compound & case & theory & remark & result \\
\hline
dicobalt hexacarbonyl tert-butylacetylene adsorbed on β-Si3N4(0001) with 6.0 OH and 6.0 NH per nm² & adsorbed without dissociation, 0.67/nm² & r2SCAN+rVV10 & the surface is metastable, as it has a lower form & shortest nonbonded distance from adsorbate C to surface O 2.98 Å; largest change in Co-C bond length on adsorption 0.010 Å \\
CO on the siloxane-terminated α-quartz SiO$_{2}$(0001) surface & adsorbed without dissociation, 0.70/nm² & r2SCAN+rVV10 & - & shortest nonbonded distance from adsorbate C to surface O 3.13 Å; largest change in C-O bond length on adsorption 0.000 Å \\